Computed values

Within r²SCAN+rVV10 with HSE06 band edges, FeGa₃(101)/cubic HfO₂(110) is found to have a valence band step from HfO₂ to FeGa₃ of 3.27 eV and a conduction band step from HfO₂ to FeGa₃ of -1.24 eV.
a film of Ta₂N(101̄0) on ferroelectric orthorhombic HfO₂(100) was studied in r²SCAN+rVV10 (remark: this method failed a lab check: work of separation), where its work of separation equals 3.33 J m-2.
Within r²SCAN, the TaSi₂/Si(001) interface, with Mg segregation is found to have an interface energy E_int of 1.54 J m-2.
Within r²SCAN+rVV10, a film of hexagonal BN(0001) on As₂Se₃(010) is found to have a work of separation of 0.29 J m-2, a shortest film–substrate distance of 3.21 Å and an interfacial dipole energy of -0.23 eV.